Computed values

According to r2SCAN+rVV10, cubic Rb₃Sn₄Br₁₂ in Im-3, #204 has an unscreened plasma energy of the conduction electrons of 2.02 eV, a lowest bulk plasmon energy of 0.93 eV, an interband threshold energy Eib of 2.27 eV, an optical transparency window width ΔE above the plasmon of 1.34 eV, a solar-weighted absorptance of an optically thick sample of 80 % and a T_vis of a 10 nm film of 81 %.
According to r2SCAN, Y2Cu3AgGe4 in P-4m2 has an average net Bader charge per Y atom of 1.74 e, an average net Bader charge per Cu atom of -0.32 e, an average net Bader charge per Ag atom of -0.41 e and an average net Bader charge per Ge atom of -0.53 e.
At the r2SCAN+U level, Bi2ZnFeO6 in P4mm shows a Bi 6s orbital occupancy per atom of 1.8, a band center ε_6s − EF of occupied Bi states of -8.83 eV, a Bi 6p orbital occupancy per atom of 1.3, a band center ε_6p − EF of occupied Bi states of -3.80 eV, a Zn 3d orbital occupancy per atom of 9.9 and a band center ε_3d − EF of occupied Zn states of -4.88 eV.
At the r2SCAN with spin–orbit coupling level, monoclinic Li₂Pb₃Br₈ in C2/m, #12 shows a spin splitting of the valence band of 0.00 meV, a valence-band linear Rashba/Dresselhaus spin-splitting coefficient of 0.00 eV Å, a spin splitting ΔCB of 0.00 meV and a conduction-band spin-splitting constant α of 0.00 eV Å.
According to r2SCAN, Zr3AuZn2 in P4/mmm has an elastic stiffness C11 of 144 GPa, an elastic stiffness C12 of 104 GPa, an elastic stiffness C13 of 116 GPa, an elastic stiffness C33 of 143 GPa, an elastic stiffness C44 of 59.4 GPa and an elastic stiffness C66 of 49.7 GPa.
At the r2SCAN+U level, orthorhombic Li₅FeBr₈ in Cmmm, #65 shows an E_hull of 4 meV/atom and a mass per unit volume of 3.72 g cm⁻³.
According to r2SCAN+rVV10, Ca4AsS2Br in I4/mmm has a magnitude of e²qQ/h at the S site of 0.741 MHz, a highest ν_NQR(S) of 0.370 MHz, an electric field gradient (EFG) Vzz at bromine nuclei of 1.73 ×10²¹ V/m², a Br quadrupolar asymmetry parameter ηQ of 0.00, a magnitude of e²qQ/h at the Br site of 12.9 MHz and a highest ν_NQR(Br) of 6.46 MHz.
According to HSE06, orthorhombic Fr₃RbF₄ in Cmmm, #65 has a theoretical direct band gap of 6.35 eV, a theoretical Eg (with SOC) of 5.96 eV and a theoretical spin-orbit-corrected direct band-gap energy of 6.08 eV.